{"compound": "single Au atom on freestanding pristine monolayer 1T-PtSe2", "method": "rev-vdW-DF2 on r2SCAN+rVV10 geometries", "remark": "the same calculation in r2SCAN+rVV10 missed its lab check; may not be converged", "saddle-point energy for permeation relative to the free atom [eV]": 0.37}
{"compound": "single Si atom on free-standing h-BN (monolayer), divacancy", "method": "HSE06-D3(BJ) on r2SCAN+rVV10 geometries", "remark": "r2SCAN+rVV10 missed the one such barrier measured; partly strain, at r2SCAN+rVV10's lattice constant", "saddle-point energy for passage through the sheet relative to the isolated atom [eV]": -8.73, "penetration TS energy referenced to an adatom on the defect-free sheet [eV]": -7.95}
{"compound": "one F atom on free-standing monolayer h-BN, four-atom hole around one N (that N and its three neighbours removed)", "method": "HSE06-D3(BJ) on r2SCAN+rVV10 geometries", "remark": "r2SCAN+rVV10 missed the one such barrier measured; bonds of the sheet break open; partly strain, at r2SCAN+rVV10's lattice constant", "saddle-point energy for passage through the sheet relative to the isolated atom [eV]": -2.83, "ETS for penetration relative to ½ F2 [eV]": -2.07, "penetration TS energy referenced to an adatom on the defect-free sheet [eV]": -1.75}
{"compound": "single O atom on free-standing h-BN (monolayer), divacancy", "method": "r2SCAN+rVV10", "remark": "not checked against measurements; roughly relaxed, and needn't be a minimum or a saddle", "energy relative to the isolated atom, pinned at the widest channel's narrowest point [eV]": -7.90}
{"compound": "single Sr atom on S-deficient freestanding monolayer 1T-HfS2, one S atom removed from the top surface", "method": "HSE06+rVV10 on r2SCAN+rVV10 geometries", "remark": "the same calculation in r2SCAN+rVV10 missed its lab check; the path didn't fully converge", "saddle-point energy for permeation relative to the free atom [eV]": 0.22, "energy of the penetration transition state referenced to the adatom on the pristine sheet [eV]": 3.54}